Calculated properties

When a Ga atom (neighbours O at 1.85, 1.89, 1.91 and 2.03 Å; H at 1.69 Å; nearest metal In at 2.95 Å; 1.69 Å from the defect) at an O vacancy holding one H (charge -1; as H on metal; the missing O was bonded to 3 In and 1 Ga; nearest metals Ga at 2.0 Å, In at 2.2 Å, In at 2.3 Å, In at 2.7 Å and In at 3.0 Å) in amorphous InGaZnO4 of low density (5.53 g/cm³) is calculated with r2SCAN ΔSCF (remark: not checked against measurements; a learned potential made the glass; metals trap two of the electrons, and in HSE06 such forms are almost never as stable as charge +1; without the cell's charged background, about 0.2 eV higher per unit of positive charge), the ΔBE(Ga 2p) relative to the Ga mean in the defect-free film is -0.32 eV.
When an isolated system of one neutral nitrogen atom and one neutral manganese atom (classical trajectories on the repulsive branch of the lowest potential curve found, N impinging on stationary Mn, laboratory impact energy) is calculated with scalar-relativistic r2SCAN (remark: not checked against measurements), the −(1/N)(dE/dx)_n at E = 125 eV is 75.3 eV Å², the −(1/N)(dE/dx)_n at E = 376 eV is 136 eV Å², the −(1/N)(dE/dx)_n at E = 1255 eV is 219 eV Å² and the −(1/N)(dE/dx)_n at E = 3765 eV is 271 eV Å².
We ran DFT (r2SCAN) on Al on Si's site in α-quartz SiO2 in P3221 (charge -1) (remark: such values missed their lab check; the frozen core may make Si's shifts 10 to 20% too large) and found that its initial-state Si 2p core-level shift (CLS) in binding energy vs. pristine bulk, mean over 4 atoms 3.1 Å from the defect centre is -1.34 eV.
When the aqueous reaction HCl + [Si(OH)3(OGa(OH)3)]⁻ → Si(OH)4 + [GaCl(OH)3]⁻ (undissociated molecules at 1 mol/L in pure water, no explicit solvent) is calculated with LC-ωPBE-D3(BJ)/SMD//B3LYP-D4 (remark: checked against only a few measurements), the reaction free energy at 25 °C is -56.7 kJ mol⁻¹.